Simulation summary

amorphous In-Ga-Zn oxide (In:Ga:Zn = 3:2:1), O atom (bonded to 1 In, 1 Ga and 1 Zn; 3.24 Å from the defect) at an O vacancy (charge +2; the missing O was bonded to 2 In, 1 Ga and 1 Zn; nearest metals In at 2.5 Å, Zn at 2.5 Å, In at 2.6 Å, Ga at 3.1 Å and Ga at 3.1 Å) by LAK on r²SCAN geometries (remark: such values missed their lab check; a learned potential made the glass) -> oxygen-17 quadrupolar coupling C_Q 2.71 MHz
Fe at the Cu(111)/bcc Ta(110) coincidence interface, most stable site, one solute atom per 0.78 nm², matched at 14:10 surface cells, rotated by 10.2°, Ta strained by 3.1% and -2.7% by DFT (r2SCAN) (remark: an idealized interface, with no sites tried inside the Ta) -> shortest Fe-Cu distance from the solute 2.48 Å, shortest Fe-Ta distance from the solute 2.54 Å, Bader charge of solute Fe 0.13 e, μ_Hirshfeld(Fe solute) 2.78 μB, Fe solute Voronoi volume 13.3 Å3
hydroxylated β-Ga2O3(010), with 5.8 terminal OH and 5.8 bridging OH per nm², reaction O-H* + Ti(OiPr)4 → O-Ti(OiPr)3* + iPrOH (first ligand exchange), 1.37 nm² cell by HSE06-D3(BJ)//r²SCAN+rVV10 (remark: r2SCAN+rVV10 missed its lab check on barriers; crowded by its periodic images) -> activation energy from the adsorbed state 0.16 eV, ETS relative to separated reactants -1.53 eV, reverse reaction barrier relative to the adsorbed product state 0.18 eV
beta-Si3N4 (space group P63/m), interstitial Ir, charge +2, spin 1/2, about Ci symmetry, nucleus: N with 3 Si at 1.78 to 1.81 Å and 1 Ir at 2.26 Å, 2.26 Å from the atom with the most spin, mean of 2 alike by hybrid DFT (HSE06) -> ¹⁴N isotropic hyperfine coupling constant 2.00 MHz, axial part b of the ¹⁴N hyperfine interaction (A∥ = a_iso + 2b) 0.34 MHz, ¹⁴N NQCC 0.84 MHz, ηQ 0.50, atomic spin population (Voronoi partitioning) 0.002 electrons, local s-channel spin population (PAW-sphere projection) 0.001 electrons
reaction Ir(hfac)(CO)2(g) + 1/2 N2H4(g) → Ir(s) + 2 CF3CHO(g) + HCN(g) + 2 CO(g), hfac: hexafluoroacetylacetonate by rev-vdW-DF2 (remark: this method missed its lab check, putting depositions too far uphill) -> reaction energy (electronic) 3.20 eV, reaction free energy at 200 °C with each gas at 1 bar 0.01 eV, reaction free energy at 300 °C with each gas at 1 bar -0.58 eV, reaction free energy at 400 °C with each gas at 1 bar -1.17 eV
N1 Ti2 (space group #136), iodine at an interstitial site, most stable site, I next to 8 Ti and 3 N, host Ti/N displaced off the lattice sites, I taken from I2 gas by RPBE on rescaled r²SCAN geometries (remark: not checked against measurements; the lowest interstitial has a host atom off its site, which may take a high barrier to reach; in the undisturbed crystal it would dissolve less, bind to vacancies more strongly and perhaps move faster; the small cell strains the interstitial, raising its energy) -> heat of solution without zero-point correction 6.96 eV, solution energy with zero-point vibrational energy (ZPVE) evaluated at the r2SCAN level 6.99 eV
rutile GeO2 (space group #136), migration of the gold interstitial, path: the lowest for long-range travel along one line, charge +1 by hybrid DFT (HSE06) (remark: not checked against measurements) -> lowest principal component of the activation elastic dipole tensor, transition state minus the orientation average of the ground state (positive if the crystal expands) -12.8 eV, middle eigenvalue of ΔP = P_saddle − ⟨P_ground state⟩, with ⟨ ⟩ the average over orientations (positive for lattice expansion) -3.0 eV, largest principal value of the saddle-point elastic dipole tensor relative to the orientationally averaged ground-state dipole tensor (positive for lattice expansion) 1.8 eV
non-crystalline In–Ga–Zn oxide with [In]:[Ga]:[Zn] = 1:3:2, O atom (neighbours Ga at 1.82 Å (which has 4 O), Zn at 1.90 Å (4 O), In at 2.18 Å (5 O); 3.05 Å from the defect) at an O vacancy (charge 0; the missing O was bonded to 2 Ga and 1 Zn; nearest metals Ga at 1.7 Å, Ga at 1.7 Å, Zn at 2.8 Å, Ga at 3.2 Å and Ga at 3.3 Å), 1 eV broadening, energy scale calibrated to ZnO's measured peak by LAK with a full core hole on r²SCAN geometries (remark: not checked against measurements; a learned potential made the glass) -> O K-edge absorption cross section at the 1st of 2 peaks 0.88 Mb, maximum cross-section σ_max of O K-edge absorption peak 2 of 2 0.94 Mb
AlN(0001), with OH on three in four of the top Al atoms and H2O on the rest, after adsorbing 8.0 HF per nm², removal of one surface atom as NH3(g), 1.00 nm² cell by rev-vdW-DF2//r²SCAN+rVV10 (remark: not checked against measurements; a rebuilt layer, which a real surface needn't reach; an upper bound; the polar slab has an unscreened field; the starting surface has a lower form) -> ΔE_removal at the most favorable site found, with any ligands drawn from the surface 1.93 eV
Mg/Mo co-doped orthorhombic Pbcn HfO2 with 6.25% Mg and 6.25% Mo on the cation sites, stress-free, one quasi-random Hf28Mg2Mo2O64 cell by r²SCAN+rVV10 -> effective coordination number of O 2.8, average bond length of O 2.055 Å
α-Al2O3 (space group #167), pair made of a substitutional yttrium impurity at the aluminum site and interstitial oxygen, charge 0, C1 symmetry, local vibrational mode: the 2nd highest of 2, mainly a stretch of Al-O by RPBE at r²SCAN's lattice (remark: its lab check passed, but had no case like this; may lie within the host's longitudinal optical band) -> harmonic vibrational wavenumber 894 1/cm
Al1 As4 In3 (space group #215), substitutional rhenium impurity at the indium site, an ordered alloy by r²SCAN+rVV10 with HSE06 band edges -> zero-phonon line for hole capture in charge state 0 0.58 eV, E_rel (h⁺ capture at q = 0) 0.07 eV, spectral width of the emission at T = 300 K (h⁺ capture, initial q = 0) 0.14 eV
inward diffusion of C at the TiN(100) surface, 1.4 C atoms/nm², from its most stable site on the surface to that up to 2.15 Å deep by rev-vdW-DF2 + harmonic transition-state theory (remark: not checked against measurements; run without spin, though it may be magnetic) -> log₁₀(k/s⁻¹) at 200 °C 9.0, log₁₀(k/s⁻¹) at 300 °C 9.6, log₁₀(k/s⁻¹) at 400 °C 10.1
elementary step MoF6* → MoF5* + F* on Al-covered Mo(110) with 14.3 preadsorbed Al atoms per nm², 1.12 nm² cell by RPBE//rev-vdW-DF2 (remark: the saddle is mainly another motion than the bond's breaking; the clean surface's value is doubtful; it binds differently on the clean surface) -> coverage-induced shift of the transition-state energy from its clean-surface value, both relative to the gas phase -1.11 eV
bare InSb(110) surface, neutral Ga atom on In's site, 1.80 nm² cell by HSE06-D3(BJ)//r²SCAN+rVV10 (remark: r2SCAN+rVV10 missed its lab check) -> E_seg (layer 6 → top layer), negative if favorable 0.05 eV, energy change on moving the atom from the sixth layer to the second layer -0.01 eV, E(layer 3) − E(layer 6) -0.01 eV, layer-6-to-layer-4 segregation energy, negative values favour segregation 0.00 eV
non-crystalline In–Ga–Zn oxide with [In]:[Ga]:[Zn] = 1:1:4, H atom (of a hydroxyl; nearest O at 0.964 and 2.78 Å; its O has Zn at 2.04 Å (which has 4 O), Zn at 2.16 Å (6 O), Zn at 2.19 Å (4 O)) at interstitial H (charge -1; as a hydroxyl; nearest metals Zn at 2.5 Å, Zn at 2.7 Å, Zn at 2.8 Å, Zn at 2.8 Å and Ga at 3.0 Å) by HSE06 on r²SCAN geometries (remark: such values missed their lab check, which had only other elements; a learned potential made the glass; metals trap two of the electrons, and in HSE06 such forms are almost never as stable as charge +1) -> ²H quadrupolar coupling constant (C_Q) 0.314 MHz, asymmetry parameter η of the electric field gradient tensor 0.03
amorphous Ga-Zn oxide (Ga:Zn = 1:5), Zn atom (with a share of the trapped electrons; neighbours O at 1.92, 1.99 and 2.26 Å; nearest metal Zn at 2.49 Å; 3.47 Å from the defect) at interstitial H (charge -1; as a hydroxyl; nearest metals Zn at 2.4 Å, Zn at 2.4 Å, Zn at 2.5 Å, Ga at 2.6 Å and Zn at 2.8 Å) by DFT (r2SCAN) (remark: a learned potential made the glass; metals trap two of the electrons, and in HSE06 such forms are almost never as stable as charge +1) -> defect-induced increase in the s-electron population of the atom's sphere 0.07
Ru(chd)(CO)3 adsorbed on Ru/Si-terminated CsCl-type RuSi(110), chd: 1,3-cyclohexadiene by rev-vdW-DF2 (remark: this method missed its lab check) -> ΔE_ads (negative for stable adsorption) -1.83 eV, formation energy ΔEf with respect to solid ruthenium and gaseous CH4, H2O and H2 10.18 eV
a-InGaO (In:Ga = 1:2), O atom (neighbours Ga at 1.82 Å (which has 5 O), Ga at 1.97 Å (5 O), In at 2.09 Å (5 O)), defect-free, quenched sample 5, 1 eV broadening, energy scale calibrated to ZnO's measured peak by LAK with a full core hole on r²SCAN geometries (remark: such values missed their lab check; a learned potential made the glass) -> leading-edge position of the O K-edge XAS at σ_abs = 0.25 Mb 531.68 eV, E_centroid (O K-edge XAS, 528–548 eV) 539.12 eV, O K-edge XAS peak position (1st of 2 peaks) 536.1 eV, O K-edge absorption peak energy (2nd of 2 peaks) 538.8 eV
pre-reaction complex of the gas-phase oxidative addition MoCl4 + SiHCl3 → MoH(SiCl3)Cl4, triplet by PW6B95-D3(BJ)//ωB97X-D3(BJ) (remark: not checked against measurements) -> H(298 K) − ΣH(free reactants, 298 K) -13.9 kJ/mol
gaseous Cu(acac)(C2Me2), name: (acetylacetonato)(2-butyne)copper by ωB97X-D3(BJ) -> Cu(center)–O(ligand) distance 1.949 Å, Cu(center)–C(ligand) distance 1.973 Å, C2Me2-Cu-O angle 131 degrees, O–Cu–O interatomic angle 98 °
SiH2Cl2 adsorbed on hydroxylated MgO(111), with 13.1 bridging OH per nm², coverage 1.09 per nm², intact by ωB97M-V//r²SCAN+rVV10 (remark: not checked against measurements; at best metastable, as a reacted form is lower in r2SCAN+rVV10; a bond of the surface opens) -> binding energy to the surface (negative if bound) -0.81 eV
Cu solute at the Σ9 (114)[1-10] STGB in fcc Rh, substituting for Rh, 0.82 solute atoms per nm² by r²SCAN + Landauer transport (remark: this method missed its lab check on pure metals' clean boundaries; may not be converged) -> solute contribution to the specific grain boundary resistance 0.023 fΩ m², ASR (area-specific resistance) 0.433 fΩ m², average probability of electron reflection 50.7 %, ballistic Landauer conductance per unit area 1.171 ×10¹⁵ S/m²
gaseous AsCl2(hmds)⁻, doublet, anion of: (bis(trimethylsilyl)amino)dichloroarsine by ωB97X-D3(BJ) -> As Hirshfeld charge 0.24 e, per-atom Cl Hirshfeld charge -0.41 e, Hirshfeld partial charge on the hexamethyldisilazido ligand -0.42 e, unpaired spin population on arsenic from Hirshfeld analysis 0.75, unpaired spin population on each chlorine from Hirshfeld analysis 0.05, Hirshfeld spin population on the bis(trimethylsilyl)amido ligand 0.16
pristine Cu(100), surface Cu atom (bonded to 8 Cu, and to N of the adsorbate; 0.1 Å above the adsorbate-free surface's top heavy atom; one of 3 alike) beside intact adsorbed N2O, coverage 0.99 per nm² by PBEsol ΔSCF on r²SCAN+rVV10 geometries (remark: at best metastable, as a reacted form is lower) -> Cu 2p3/2 binding energy (referenced to the Fermi level, calibrated to one measured line) 932.46 eV, XPS chemical shift of Cu 2p3/2 from the substrate component -0.35 eV
shorted parallel-plate capacitor made of (0001)-oriented WZ Ga0.67Sc0.33N and (111)-oriented, silicon-terminated CoSi2 electrodes, 8 cation planes thick, ordered alloy with zigzag chains of the rarer cation, fluorite-type CoSi2 strained to fit the film, abrupt single-domain model, planes counted from the interface that the polarization points away from by r²SCAN+rVV10 (remark: not checked against measurements) -> layer-averaged cation Bader charge (cation layer 7) 1.69 e, layer-averaged cation Bader charge (cation layer 8) 1.48 e
otherwise H-covered 4H-SiC(0001), reaction H(g) + Cl* → HCl(g) (abstraction by a radical) at a surface Si atom, a neighbouring Si bears H, 0.98 nm² cell by rev-vdW-DF2//r²SCAN+rVV10 (remark: r2SCAN+rVV10 missed its lab check on barriers) -> activation energy from the adsorbed state 0.32 eV, ETS relative to separated reactants 0.28 eV, reverse reaction barrier relative to the adsorbed product state 0.32 eV
aminated monoclinic HfO2(001), with 3.8 bridging NH2 and 3.8 bridging OH per nm², then modified (NH2 replaced by Cl: 3.8 per nm²), recoil ejection of HfCl from the surface, kick along the outward normal to the group HfCl as a whole with ligands that it shared with its neighbours, which has 5 Hf-O and 1 Cl-Hf bonds to the surface and whose Hf lies 2.26 Å below the highest atom, 1.06 nm² cell at 0 K, one trajectory after a recoil of 14.53 eV, the departing fragment being the kicked atoms with any ligands that hung on them, less any that have broken away by r²SCAN molecular dynamics (remark: may be off, as the trajectory didn't conserve energy well) -> F_max, restoring force on the departing fragment 6.06 eV/Å, rise of the departing fragment at the greatest force 0.82 Å
Ga1 N1, substitutional mercury impurity at the gallium site, charge 0, spin 1/2, about Cs symmetry, nucleus: Ga with 4 N at 1.94 to 1.95 Å, 3.51 Å from the atom with the most spin by PBEsol on HSE06 geometries (remark: the isotropic part lacks core polarization) -> isotropic hyperfine parameter a(⁶⁹Ga) -13.0 MHz, ⁶⁹Ga anisotropic hyperfine parameter b (A∥ = a + 2b) 0.48 MHz
WO3 with an amorphous structure, one Ar atom, at one cell's bottleneck, centred 3.4 Å from the nearest atom of the undisturbed glass, closest contact Ar to O 3.40 Å by r²SCAN on r²SCAN+rVV10 geometries (remark: not checked against measurements; a learned potential made the glass; its cells are open ones, with large voids; one of the path's saddles is unconfirmed, so the barrier may be too low) -> overall permeation barrier along the optimal minimum-energy path (MEP) through the glass, referenced to the isolated gas species -0.03 eV
Si, pair made of carbon at an interstitial site and fluorine at an interstitial site, net spin 1 μB at charge 0 and 0 μB at charge -1 by r²SCAN + one-dimensional multiphonon theory with HSE06 coupling (remark: from an extrapolated curve; other routes probably dominate; such values missed their lab check badly, and real capture can be far faster) -> direct non-radiative multiphonon capture cross-section for holes at 300 K, defect initially in charge state -1 8.8e-19 cm²
amorphous In-Ga-Zn oxide (In:Ga:Zn = 5:1:6), H atom (neighbours In at 1.78 Å (which has 4 O); nearest O at 2.45 and 2.47 Å) at an O vacancy with one H 2.7 Å away (charge 0; as H on metal; the missing O was bonded to 2 In and 2 Zn; the metals nearest to the vacant site are In at 2.0 Å, Zn at 2.0 Å, In at 2.2 Å, Zn at 2.7 Å and Ga at 3.6 Å) by HSE06 on r²SCAN geometries (remark: a learned potential made the glass; this form is never the stable one in HSE06) -> l = 0 component of the spin population in the atom's PAW augmentation sphere 0.016 electrons